compound  case  functional  remark  result
amorphous HfO2 with 6.7 OH per 100 Å² of surface  reaction O-H* + MoO2Cl2 → O-MoO2Cl* + HCl at a full inhibitor layer of (dimethylamino)trimethylsilane (bound by SiMe3(NMe2) + H* → SiC3H9* + C2H7N; 2.5 per nm²), 1.19 nm² supercell, gas pressure 10 Pa  transition-state theory on rev-vdW-DF2//r2SCAN+rVV10  not checked against measurements; an unconfirmed saddle; one patch of a glass that a learned potential made; with estimated vibrations  Arrhenius activation energy at 400 °C, relative to the adsorbed state 0.82 eV; decadic logarithm of the rate coefficient in s⁻¹ for reaction out of the adsorbed state at 400 °C 7.0; base-10 logarithm of the reactive sticking coefficient, 400 °C -4.9
amorphous SiO2 with 4.1 OH per 100 Å² of surface  reaction O-H* + AlMe2(OiPr) → O-AlMe2* + iPrOH (AlMe2(OiPr) = isopropoxodimethylaluminium) at a full inhibitor layer of acetic acid (bound by AcOH + OH* → C2H3O2* + H2O; 3.4 per nm²), less one molecule per cell,, 1.45 nm² supercell, gas pressure 10 Pa  transition-state theory on HSE06-D3(BJ)//r2SCAN+rVV10  not checked against measurements; one patch of a glass that a learned potential made; the slab has a lower form; with estimated vibrations  Arrhenius activation energy at 250 °C, relative to the adsorbed state 0.32 eV; decadic logarithm of the rate coefficient in s⁻¹ for reaction out of the adsorbed state at 250 °C 10.0; log10 of the rate constant of the reverse reaction in s⁻¹ at 250 °C 4.5; Arrhenius activation energy for product desorption into the gas phase at 250 °C 0.97 eV; log10 of the first-order rate constant for desorption of the gaseous product in s⁻¹ at 250 °C 7.6; base-10 logarithm of the reactive sticking coefficient, 250 °C 0.0
amorphous Si3N4 with 4.3 NH2 and 4.3 NH per nm², carrying the product of Mo(C6H6)2 → Mo(C6H6)* + C6H6  reaction Mo(C6H6)* + H2 → MoH(C6H6)* + H* (with that H on an atom that held the fragment, with further changes of bonds), 1.16 nm² cell, gas at 10 Pa  transition-state theory on ωB97M-V//r2SCAN+rVV10  not checked against measurements; a lower path may exist; includes a rearrangement of the surface; its edge-sharing tetrahedra may be unusually reactive; one patch of a glass that a learned potential made; the adsorbed molecule has a nearly broken bond; the precursor's own reaction is doubtful; the slab has a lower form  Arrhenius activation energy at 250 °C, relative to the adsorbed state 1.74 eV; decadic logarithm of the rate coefficient in s⁻¹ for reaction out of the adsorbed state at 250 °C -3.8; base-10 logarithm of the per-site forward rate in s⁻¹ at 250 °C, assuming no reverse reaction -12.8
clean Ru(0001) surface  reaction Ti(NMe2)4 → C8H23N4Ti* + H* (by C-H scission; Ti(NMe2)4 = tetrakis(dimethylamido)titanium) at a full inhibitor layer of butanethiol (bound by BuSH → C4H9S* + ½ H2; 5.7 per nm²), 1.57 nm² supercell, gas pressure 10 Pa  transition-state theory on rev-vdW-DF2//r2SCAN+rVV10  not checked against measurements; a surface atom is drawn up, over an unknown barrier; from a constrained structure, not a true saddle; with estimated vibrations  Arrhenius activation energy at 250 °C, relative to the adsorbed state 5.18 eV; decadic logarithm of the rate coefficient in s⁻¹ for reaction out of the adsorbed state at 250 °C -41.8; base-10 logarithm of the reactive sticking coefficient, 250 °C -56.7
bare W(110)  reaction Zr(NMe2)4 → C8H23N4Zr* + H* (by C-H scission; Zr(NMe2)4 = tetrakis(dimethylamido)zirconium), 1.13 nm² cell, gas at 10 Pa  transition-state theory on rev-vdW-DF2//r2SCAN+rVV10  this method missed its lab check on sticking probabilities  Arrhenius activation energy at 250 °C, relative to the adsorbed state 0.26 eV; decadic logarithm of the rate coefficient in s⁻¹ for reaction out of the adsorbed state at 250 °C 10.7; log10 of the rate constant of the reverse reaction in s⁻¹ at 250 °C 1.5; base-10 logarithm of the reactive sticking coefficient, 250 °C 0.0
bare TiN(100)  reaction MoCl5 → MoCl5* (between the inhibitors) at a full inhibitor layer of aniline (bound by aniline → C6H6N* + ½ H2; 4.5 per nm²), 1.78 nm² cell, gas at 10 Pa  transition-state theory on rev-vdW-DF2//r2SCAN+rVV10  not checked against measurements; from a constrained structure, not a true saddle; its electronic state is in doubt; the adsorbed precursor is ionized, so this holds only at about one per cell; the top may be a constrained point on the way into the layer; with estimated vibrations  Arrhenius activation energy at 400 °C, relative to the adsorbed state 1.56 eV; decadic logarithm of the rate coefficient in s⁻¹ for reaction out of the adsorbed state at 400 °C 0.5; base-10 logarithm of the per-site forward rate in s⁻¹ at 400 °C, assuming no reverse reaction -6.2
amorphous Al2O3 with 7.2 OH per 100 Å² of surface  reaction [C2H5O]* + Ru(tmm)(CO)3 → [C2H5O]Ru(tmm)(CO)2* + CO (Ru(tmm)(CO)3 = tricarbonyl(trimethylenemethane)ruthenium) at a full inhibitor layer of ethanol (bound by EtOH + OH* → C2H5O* + H2O; 5.4 per nm²), less one molecule per cell,, 1.11 nm² supercell, gas pressure 10 Pa  transition-state theory on optB88-vdW//r2SCAN+rVV10  not checked against measurements; a spectator ligand has slipped on or left its metal; from a constrained structure, not a true saddle; one patch of a glass that a learned potential made; the slab has a lower form; the true top may be higher; with estimated vibrations  Arrhenius activation energy at 250 °C, relative to the adsorbed state 2.27 eV; decadic logarithm of the rate coefficient in s⁻¹ for reaction out of the adsorbed state at 250 °C -8.8; base-10 logarithm of the reactive sticking coefficient, 250 °C -18.3
OH-terminated 4H-SiC(0001) (one OH per surface Si atom)  reaction O-H* + MoOCl4 → O-MoOCl3* + HCl, 0.98 nm² supercell, gas pressure 10 Pa  transition-state theory on r2SCAN+rVV10  this method missed its lab check on sticking probabilities; a higher saddle may lie on the way; an electron probably moves on adsorption; on the hexagonally stacked one of this polytype's two terraces  Arrhenius activation energy at 250 °C, relative to the adsorbed state 1.03 eV; log10 of the frequency factor for reaction of the adsorbed molecule in s⁻¹ at 250 °C 11.2; decadic logarithm of the rate coefficient in s⁻¹ for reaction out of the adsorbed state at 250 °C 1.2